With PBEsol on HSE06 geometries, we obtain for Si on Al's site next to Ti on Al's site in wurtzite AlN (P63mc) (charge +1, spin 1/2, about C1 symmetry, nucleus: Al with 4 N at 1.87 to 1.95 Å, 3.17 Å from the atom with the most spin) (remark: the sign means little, as η is near 1) a ²⁷Al quadrupolar coupling constant of 3.94 MHz.

With PBEsol on HSE06 geometries, we obtain for Hf on Al's site next to Y on Al's site in α-Al2O3 (R-3c) (charge 0, spin 1/2, about C3 symmetry, nucleus: Al with 6 O at 1.82 to 1.99 Å, 2.9 Å from the atom with the most spin, mean of 3 alike) a ²⁷Al quadrupolar coupling constant of 3.63 MHz and a N↑ − N↓ in the atom's Voronoi cell of 0.003 electrons.